First-principles data

MoCoIrGe (F4̄3m, #216)
functional: DFT (PBEsol)
remark: without LO-TO splitting
highest-frequency Γ mode without LO–TO splitting: 242 1/cm

AuAl (Cmmm, #65)
functional: DFT (PBEsol)
electronic DOS in a window of about ±0.2 eV centered on the Fermi energy: 0.206 states/eV per atom
average electron speed at the Fermi level: 12.99 10⁵ m/s

Sn₄TiSe₈Te₂ (P3m1, #156)
functional: DFT-LDA
electronic DOS in a window of about ±0.4 eV centered on the Fermi energy: 0.349 states/eV per atom

Ti₅Fe₄Ir (P4/mmm, #123)
functional: LDA+SOC
calculated E_gap: 0.00 eV

RbSeO₂F (P2₁/m, #11)
functional: HSE06+BSE
binding energy E_bind of the lowest momentum-direct exciton: 2.682 eV
energy of the first bright exciton: 2.564 eV

Mg₃Sn₂ZnO₆ (P4mm, #99)
functional: r2SCAN meta-GGA
direction-averaged hole mass m_h (harmonic mean): 2.227 m_e

TaCo (Pm3̄m, #221), biaxially strained by -2% in the (001) plane
functional: DFT (PBEsol)
remark: not the ground state
volumetric mass density: 14.23 g/cc
mean nearest-neighbour distance: 2.631 Å
shortest Ta–X distance (X in the first shell): 2.631 Å
longest Ta bond length in the first coordination shell: 2.631 Å
ε_zz (z normal to the (001) plane): 4.000 %

TiAlO₃ (Pnma, #62), biaxially strained by +4.5% in the (001) plane
functional: WC
net spin moment: 0.20 μB per atom